Simulation summary

amorphous SiO2 with 4.1 OH/nm², MoOCl4 adsorbed on a full inhibitor layer of ethanol (bound by EtOH + OH* → C2H5O* + H2O; 3.4 per nm²), less one molecule per cell,, 1.45 nm² supercell, gas pressure 10 Pa by transition-state theory on rev-vdW-DF2//r2SCAN+rVV10 (remark: not checked against measurements; one patch of a glass that a learned potential made; the slab has a lower form; with estimated vibrations) => log10 θ_eq of the intact molecule at 400 °C, neglecting reactions -7.6
bare tungsten(110), tetrakis(dimethylamido)zirconium adsorbed on a full inhibitor layer of acetic acid (bound by AcOH → C2H3O2* + ½ H2; 7.4 per nm²), 1.48 nm² supercell, gas pressure 10 Pa by transition-state theory on rev-vdW-DF2//r2SCAN+rVV10 (remark: not checked against measurements; with estimated vibrations) => log10 θ_eq of the intact molecule at 250 °C, neglecting reactions -11.0
bare ruthenium(0001), tetrakis(ethylmethylamido)hafnium adsorbed on a full inhibitor layer of acetylacetone (enol) (bound by Hacac → C5H7O2* + ½ H2; 2.5 per nm²), 1.57 nm² supercell, gas pressure 10 Pa by transition-state theory on rev-vdW-DF2//r2SCAN+rVV10 (remark: not checked against measurements; with estimated vibrations) => log10 θ_eq of the intact molecule at 250 °C, neglecting reactions -7.9
amorphous Al2O3 with 7.2 OH/nm², H2 adsorbed on a full inhibitor layer of (diethylamino)trimethylsilane (bound by SiMe3(NEt2) + H* → SiC3H9* + C4H11N; 2.7 per nm²), 1.11 nm² supercell, gas pressure 10 Pa by transition-state theory on rev-vdW-DF2//r2SCAN+rVV10 (remark: r2SCAN+rVV10 missed its lab check on layers' densities and losses; one patch of a glass that a learned potential made; the slab has a lower form) => log10 θ_eq of the intact molecule at 250 °C, neglecting reactions -8.0